Computed values

[PBEsol ΔSCF on r2SCAN geometries] 2H-MoS2 (space group P63/mmc), C on S's site next to C on S's site, 2H polytype, at the measured lattice, charge -2, atom: Mo with 2 C at 2.03 Å and 4 S at 2.39 Å, 2.0 Å from the defect (remark: such values missed their lab check, which had only other elements): core-level Mo 3d binding-energy shift (relative to the perfect crystal) = -1.19 eV
[r2SCAN ΔSCF] alpha-alumina (space group R3̄c, #167), Mo_{Al} center, charge +3, atom: Mo with 6 O at 1.83 to 1.99 Å, part of the defect (remark: such values missed their lab check, which had only other elements; less sure, as charge may have moved towards the hole): core-level Mo 3d binding-energy shift (relative to interstitial Mo at charge 0) = 10.11 eV, final-state (screening) part of the Mo 3d shift (relative to interstitial Mo at charge 0) = -0.90 eV
[r2SCAN ΔSCF] Mo(110)/amorphous Al₂O₃/Mo(110) with an excess of 6.2 O atoms nm⁻², Mo atom (bonded to 1 H at 1.89 Å, 1 O at 2.14 Å and 6 Mo at 2.61 to 3.21 Å; bonded to the added H; in the electrode's outer plane) at interstitial H (1.1 Å outside the electrode's outer plane) in a stack (remark: atoms' shifts narrowly missed their lab check; one small model of the interface; the stack has a lower, rebuilt form): core-level Mo 3d binding-energy shift (relative to the same atom without the defect) = 0.11 eV